DFT results

compound	symmetry	case	theory	heat of formation [eV/atom]
trigonal Zn3Ga2N5	P-3m1	no spin	DFT (r2SCAN)	-0.15
BaMoS3	P21/m	-	DFT (r2SCAN)	-1.48